[MoO2(C6H5O7)(OH)]²⁻ in aqueous solution, distorted octahedral, singlet, ligand bound by 1 alcohol O and 2 carboxyl O, protonated at carboxyl O; ligand, in any protonation state: citrate; ωB97M-V/SMD//B3LYP-D4 with no outer waters; Wiberg bond order from Mo to the ligand's alcohol O: 0.69; lowest Wiberg bond order from Mo to the ligand's carboxyl O: 0.22; highest Wiberg bond order from Mo to the ligand's carboxyl O: 0.25; lowest Wiberg bond order from Mo to oxo: 1.64; highest Wiberg bond order from Mo to oxo: 1.66; Wiberg bond order from Mo to hydroxide: 0.74
aqueous species MoO2(C6H6O7)(OH)⁻, distorted octahedral, singlet, ligand bound by 1 alcohol O and 2 carboxyl O, protonated at carboxyl O ×2; ligand, in any protonation state: citrate; ωB97M-V/SMD//B3LYP-D4 with no outer waters; Wiberg bond order from Mo to the ligand's alcohol O: 0.69; lowest Wiberg bond order from Mo to the ligand's carboxyl O: 0.12; highest Wiberg bond order from Mo to the ligand's carboxyl O: 0.28; lowest Wiberg bond order from Mo to oxo: 1.67; highest Wiberg bond order from Mo to oxo: 1.68; Wiberg bond order from Mo to hydroxide: 0.76